Calculated properties

compound & system & theory & remark & result \\
\hline
gaseous HfCl3(NH3) & name: amminetrichlorohafnium & G0W0@ωB97X-D3(BJ)//ωB97X-D3(BJ) & not checked against measurements & E_B of occupied level 1 (numbered from the HOMO, degenerate levels grouped) 6.8 eV; E_B of occupied level 2 (numbered from the HOMO, degenerate levels grouped) 11.4 eV; E_B of occupied level 3 (numbered from the HOMO, degenerate levels grouped) 11.8 eV; E_B of occupied level 4 (numbered from the HOMO, degenerate levels grouped) 12.1 eV; E_B of occupied level 5 (numbered from the HOMO, degenerate levels grouped) 12.4 eV; E_B of occupied level 6 (numbered from the HOMO, degenerate levels grouped) 12.5 eV \\
SiO2-covered 4H-SiC(11-20) & C atom (bonded to 4 Si at 1.88 Å; 3.1 Å from the defect's centre; 3.7 Å into the 4H-SiC from the interface) at a C vacancy (charge 0; 6.9 Å into the 4H-SiC from the interface) in a stack & r2SCAN ΔSCF on HSE06 geometries & atoms' shifts narrowly missed their lab check; one small model of the interface & ΔE_B(C 1s) relative to the same atom in the defect-free system -0.13 eV \\
interstitial H in amorphous In-Ga-Zn-O with an In:Ga:Zn atomic ratio of 5:1:3 & 168-atom sample no. 5, Fermi level at the conduction band minimum, against ½H2 & HISS & a learned potential made the glass; not checked against measurements; includes a lasting rearrangement of the glass & energy of formation at the most favourable site as a hydroxyl group with two neighbouring trapped electrons (charge -1) 0.07 eV \\
β-Si3N4(0001) with 6.0 NH2 and 6.0 NH per nm² & band of the twist of NH2 bonded to Hf and Si (mixed with the rock of NH2 bonded to Hf and Si; Si-N stretch of NH2 bonded to Si; the 2nd highest in wavenumber of 3 such; one mode per cell) at the reacting site after the step N-H* + HfBr4 → N-HfBr3* + HBr, 1.5 nm² cell & r2SCAN+rVV10 & not checked against measurements; the product may have lower forms & IR intensity per cell from the dynamic dipole normal to the surface 8.8 km/mol \\